Computed values

Calculations on Zn3Be2SeSTe3 in Pm with PBE yield an average distance from Se to the nearest atom of 2.205 Å and an average distance from S to the nearest atom of 2.096 Å.

With PW91, we obtain for a free-standing 2D crystal of ordered GeTe0.5Se0.5 (remark: doubtful: it includes the strain energy of another functional's geometry) an alloy formation energy referenced to the corresponding GeSe and GeTe sheets of 6.952 meV per atom.